DFT results

r²SCAN predicts that monoclinic Na$_{2}$HPO$_{4}$ (P2$_{1}$, No. 4) has a hole mass (along b) of 9.5 m_e, a hole mass (normal to the bc plane) of 13 m_e and a hole mass (along c) of 34 m_e.
r2SCAN+rVV10 predicts that trigonal PuTlKBr$_{6}$ (P$\bar{3}$1c, No. 163) has a hole mass (in the ab plane) of 1.2 m_e and a hole mass (along c) of 1.4 m_e.
r2SCAN+U gives YVO3 (Imma) a hole mass (along a) of 5.0 m_e, a hole mass (along c) of 5.6 m_e and a hole mass (along b) of 22 m_e.
r2SCAN+U+rVV10 gives monoclinic MnN$_{2}$H$_{6}$F$_{2}$ (C2/m, No. 12) a hole mass (at 9° from a) of 1.4 m_e and a hole mass (at 9° from the normal to the ab plane) of 6.5 m_e.